We ran DFT-PBEsol on NbMo (Pm-3m, #221) (-3% uniaxial strain along [110], other dimensions held) and found that its electronic DOS in a window of about ±0.2 eV centered on the Fermi energy is 0.555 states/eV per atom, its average v<sub>F</sub> is 8.767 10⁵ m/s, its ΔE vs. the undeformed cell is 17.89 meV atom⁻¹ and its uniaxial stress σ (positive in tension) is -11.46 GPa.
We ran hybrid DFT (HSE06) on Nb2In (Cmcm) and found that its electronic DOS in a window of about ±0.2 eV centered on the Fermi energy is 0.445 states/eV per atom.
We ran DFT (r2SCAN) on Au<sub>2</sub>AgCu<sub>2</sub>Sn<sub>2</sub> (C2/m, #12) (on the lattice of Au2AgCu2Ga2) and found that its electronic DOS in a window of about ±0.2 eV centered on the Fermi energy is 0.243 states/eV per atom.
We ran HSEsol on V2Ru (P-3m1) and found that its electronic DOS in a window of about ±0.2 eV centered on the Fermi energy is 0.464 states/eV per atom and its average v<sub>F</sub> is 6.194 10⁵ m/s.
We ran rVV10 on AmNTe (P4/nmm, #129) and found that its electronic DOS in a window of about ±0.2 eV centered on the Fermi energy is 0.934 states/eV per atom, its degree of spin polarisation around E<sub>F</sub> is 35.10 % and its largest single-site spin moment (m<sub>max</sub>) is 5.432 Bohr magnetons.
When Ti<sub>3</sub>CoPd<sub>2</sub>Ge<sub>3</sub> (Amm2, #38) (+0.5% biaxial strain in the (001) plane) is calculated with DFT (LDA), the electronic DOS in a window of about ±0.2 eV centered on the Fermi energy is 0.835 states/eV per atom.
We ran WC on VS (vanadium(II) sulfide) (Pnma, #62) (-2.4% biaxial strain in the (010) plane) and found that its electronic DOS in a window of about ±0.2 eV centered on the Fermi energy is 0.897 states/eV per atom.
When MnCoBi<sub>3</sub> (Cmmm, #65) (+3.6% shear strain between [001] and [010]) is calculated with SOGGA11, the electronic DOS in a window of about ±0.2 eV centered on the Fermi energy is 0.653 states/eV per atom, the degree of spin polarisation around E<sub>F</sub> is -12.05 % and the largest single-site spin moment (m<sub>max</sub>) is 3.665 Bohr magnetons.
We ran DFT (r2SCAN) on AuGeSb (F-43m, #216) (+3% uniaxial strain along [110]) and found that its electronic DOS in a window of about ±0.2 eV centered on the Fermi energy is 0.261 states/eV per atom, its average v<sub>F</sub> is 7.557 10⁵ m/s, its ΔE vs. the undeformed cell is 2.278 meV atom⁻¹ and its uniaxial stress σ (positive in tension) is 1.080 GPa.
We ran DFT-PBEsol on MnNi<sub>3</sub> (P6<sub>3</sub>/mmc, #194) (remark: doubtful) and found that its electronic DOS in a window of about ±0.2 eV centered on the Fermi energy is 1.312 states/eV per atom and its largest single-site spin moment (m<sub>max</sub>) is 2.913 Bohr magnetons. As measured, MnNi3 (Pm-3m) has an ordered moment of 3.18 μB (for Mn, ordered alloy, average Mn moment).
When SnRe2S5Te (P3m1, #156) is calculated with LDA (VWN), the electronic DOS in a window of about ±0.2 eV centered on the Fermi energy is 0.626 states/eV per atom.
When TiPd3Au2 (Cmmm) is calculated with r2SCAN+rVV10, the electronic DOS in a window of about ±0.2 eV centered on the Fermi energy is 0.445 states/eV per atom.